Simulation summary

DFT (PBEsol) gives a Ga₂Mn₂Si(101̄0) slab [#164] (film thickness 10.4 Å) a surface energy σ of 1.95 J/m^2.

Measurements on O4Pb3 (P42/mbc) find a band gap of 2.1 eV (n-type). DFT (LDA) predicts that red lead (O₄Pb₃) has a theoretical widest gap in the density of states around EF of 1.061 eV and a theoretical occupied-unoccupied gap of 1.061 eV.

DFT (PBEsol) gives the V_Br⁰ defect in a sheet of BrOSc (24-atom simulation cell) a thickness between the outermost atoms of 5.796 Å, a mean radial displacement of the defect's first coordination shell (positive outward) of 0.034 Å and a largest displacement magnitude among host-lattice atoms of 0.121 Å.

HISS predicts that an O₄WZn(001) slab [#14] (film thickness 10.3 Å) has a theoretical Eg^dir of 4.421 eV.